| Crystal | Symmetry | System | Functional | Remark | Hole effective mass (harmonic mean over directions) [m₀] |
|---|---|---|---|---|---|
| Al2GaInP4 | Pm | (2+2) SL | PBEsol | - | 0.344 |
| tungsten sulfoselenide | P-3m1 | (2+2) SL | PBE+D3(BJ) | - | 0.750 |
| SnCsClIBr | Pmmm | (1+1) SL | PBE | - | 0.359 |
| bulk Janus 3R-MoSSe | - | - | PBE+D3(BJ) | - | 0.765 |
| TiCu2Li2S4 | Cm | (2+2) SL | r2SCAN | doubtful | 1.921 |
| Zn2SeS | P3m1 | (2+2) SL | r2SCAN | - | 0.385 |
| GaInB2P2Sb2 | P3m1 | (1+1) SL | PBE+D3 | - | 0.258 |
| Cs2SnPbCl6 | P4/mmm | 1 + 1 superlattice | LDA | - | 0.102 |
| Al2AsP | P3m1 | (1+1) SL | PBE | - | 0.326 |
| SnSiO4 | F-43m | - | PBE+D3(BJ) | doubtful | 2.510 |
| Cs2IBr | P4/mmm | 1 + 1 superlattice | PBE+D3(BJ) | - | 0.781 |
| Al2KCsF8 | P-4m2 | (2+2) SL | r2SCAN | doubtful | 5.325 |
| NaAgO | P-42m | 2 + 2 superlattice | r2SCAN | doubtful | 1.169 |
| Ga2InAlAs4 | P-4m2 | (1+1) SL | optB88-vdW | - | 0.071 |
| Li2TaNbO6 | R3 | 1 + 1 superlattice | RPBE | - | 2.086 |
| half-Heusler TiNiGe | F-43m | - | PBEsol | - | 0.879 |
| B2 cesium bromide | - | - | PBEsol | doubtful | 1.007 |
| GaAlIn2O6 | R3 | (1+1) SL | PW91 | doubtful | 1.693 |
| ZnInSiN3 | Cc | - | r2SCAN+D4 | - | 0.812 |
| rock-salt barium selenide | - | - | PBE | - | 0.484 |
| PbHgCs2F6 | P4/mmm | (1+1) SL | LDA (VWN) | - | 0.485 |
| chalcopyrite silver aluminium sulfide | - | - | PBEsol | - | 0.686 |
| 3R-AgScO2 | - | - | PBE | doubtful | 0.685 |
| AlGaP2 | P-4m2 | 4 + 4 superlattice | GLLB-SC | - | 0.357 |
| NaLiSe2 | P63/mmc | - | PBE | - | 0.665 |
| CdPb3Se4 | R-3m | - | PBE | - | 0.222 |
| chalcopyrite magnesium germanium phosphide | - | - | r2SCAN | - | 0.299 |
| InScB2O6 | R32 | (2+2) SL | LDA | doubtful | 1.636 |
| SnCsICl2 | P4/mmm | - | RPBE | - | 0.075 |
| wurtzite aluminum arsenide | - | - | PBEsol | - | 0.282 |
| cesium magnesium bromide | P6_3/mmc | - | vdW-DF-cx | - | 1.281 |
| Cd3Zn3S2Se2Te2 | Pc | (2+2) SL | vdW-DF-cx | - | 0.211 |